DFT results

| compound | symmetry | system | functional | remark | result |
|---|---|---|---|---|---|
| ZnGaInO4 | P2/m, No. 10 | F-for-O substitution adjacent to an interstitial F atom, Ga and Zn ordered in rows, charge +1, spin 1/2, on the O site with 2 Ga and 2 Zn at a mean 1.99 Å, about C1 symmetry, nucleus: Zn with 5 O at 1.96 to 2.13 Å, 2.13 Å from the atom with the most spin | DD-PBE0 on HSE06 geometries | the isotropic part lacks core polarization | isotropic ⁶⁷Zn hyperfine coupling a -24.5 MHz; axial ⁶⁷Zn hyperfine coupling b (A∥ = a + 2b) 1.10 MHz |
| gas-phase dissociative ionization e⁻ + InBr3(thf) → InBr2(thf) + Br⁺ + 2 e⁻ | - | thf: tetrahydrofuran | B2GP-PLYP-D3(BJ)//ωB97X-D3(BJ) | not checked against measurements | thermochemical threshold energy at 0 K 15.12 eV |